Calculated properties

Al4PAsSb2 (Pmm2, orthorhombic), point defect Se_P, 1 out of 4 | HSE06 | theoretical maximum bandgap in the neighbourhood of the Fermi energy 1.122 eV | theoretical ε(lowest unoccupied) − ε(highest occupied) 0.000 eV
Pt8Ag (I4/mmm, tetragonal), neutral point defect B_i, 27-atom simulation cell, Pt-rich chemical potentials | HSE06 (remark: doubtful: it includes the strain energy of another functional's geometry) | formation energy -0.8 eV
SrAg4 (I4/mmm, tetragonal), (100) facet, film 8.6 angstroms in thickness | r2SCAN | surface formation energy 0.8 J/m^2
RbKAuP (Ama2, orthorhombic) | HSE06 | theoretical maximum bandgap in the neighbourhood of the Fermi energy 1.518 eV | theoretical ε(lowest unoccupied) − ε(highest occupied) 1.518 eV